DFT results

Ge(100)-(2×1), with one OH and one H on each dimer, and every OH on the same side of the row, after replacing 1.6 OH per nm² by F, removal of one surface atom as GeF2(g), 1.28 nm² cell | HSE06//r2SCAN+rVV10 (remark: not checked against measurements; an upper bound) | energy required for removal at the least strongly held site found, any ligands being taken from the surface: 3.22 eV